We ran HSE on Cu2OF2 (space group Ibam) and found that its computed energy gap is 2.4 eV. We ran r2SCAN+rVV10 on Cl6 Cs1 Sn2 Tl1 (space group C2/c) and found that its computed energy gap is 2.7 eV. When Mg(NO3)2·6H2O (space group P21/c) is calculated with HSE, the computed energy gap is 5.7 eV. We ran r2SCAN+U on BaCu2Si2O7 (space group Pnma) and found that its computed energy gap is 2.6 eV. We ran HSE on C7H6ClN5Zn (space group P21/c) and found that its computed energy gap is 5.2 eV. We ran r²SCAN on Mg1 Rh2 V1 (space group P4/mmm) and found that its computed energy gap is 0.0 eV. When C4H12Cl3CuN2 (space group C2/c) is calculated with r2SCAN+rVV10, the computed energy gap is 3.2 eV. When Co1 Hf1 Zn3 (space group P21/m) is calculated with r²SCAN, the computed energy gap is 0.0 eV. We ran HSE on Fr1 K2 O4 V1 (space group I-42m) and found that its computed energy gap is 5.2 eV. When Br12 C1 Zr6 (space group R-3) is calculated with HSE, the computed energy gap is 0.8 eV. We ran r²SCAN on Ce4 Ga2 O4 S5 (space group P1) and found that its computed energy gap is 0.0 eV. We ran r²SCAN on Mn2Pd3CuIn2 (space group R3m) and found that its computed energy gap is 0.0 eV. When Rb3Lu(BO3)2 (space group P-3m1) is calculated with HSE, the computed energy gap is 4.3 eV. We ran HSE on C16H13ClO3 (space group P-1) and found that its computed energy gap is 3.3 eV. When C8H8N2O4S2 (space group P-1) is calculated with HSE, the computed energy gap is 5.2 eV. When Fr2KNbTe4 (space group I-42m) is calculated with HSE, the computed energy gap is 1.9 eV. We ran r²SCAN on ZrTi4N2 (space group R-3m) and found that its computed energy gap is 0.0 eV. We ran HSE on Ag2 As1 B1 S4 (space group Pmn21) and found that its computed energy gap is 1.9 eV. When Ba1 Mn1 Se3 (space group P21/m) is calculated with HSE, the computed energy gap is 0.0 eV. We ran HSE on LiMoO2(AsO4) (space group Pna21) and found that its computed energy gap is 4.1 eV. When YCmSe3 (space group Cmcm) is calculated with HSE, the computed energy gap is 1.2 eV. When KBiP4O12 (space group P21) is calculated with HSE, the computed energy gap is 6.6 eV. When Fe5 Ge3 (space group C2/c) is calculated with r²SCAN, the computed energy gap is 0.0 eV. When La3 Mg1 Zn4 (space group R-3m) is calculated with r²SCAN, the computed energy gap is 0.0 eV. When Mn1 N2 S2 (space group P-1) is calculated with HSE, the computed energy gap is 1.0 eV. We ran HSE on Au1 Sc1 Si1 (space group P-6m2) and found that its computed energy gap is 0.0 eV. When Sr2AgF6 (space group P-1) is calculated with HSE, the computed energy gap is 2.9 eV. When YAgSnS3 (space group Pnma) is calculated with HSE, the computed energy gap is 1.8 eV. When Br4 Hg1 Li1 Rb1 (space group P21/m) is calculated with HSE, the computed energy gap is 3.3 eV. We ran r²SCAN on F4 Ga1 In1 (space group C2/m) and found that its computed energy gap is 2.9 eV. When Fe (Fm-3m) is measured, the band gap is 0 eV (gamma, metallic, no gap). We ran r²SCAN on fcc Fe (space group Fm-3m) and found that its computed energy gap is 0.0 eV. Measurements on Si0.5Ge0.5 (alloy, amorphous) find an optical gap of 1.43 eV (film, hydrogenated a-Si,Ge:H, about 50 at.% Ge, magnetron sputtered, Tauc plot). When wurtzite GeSi is calculated with HSE, the computed energy gap is 1.0 eV.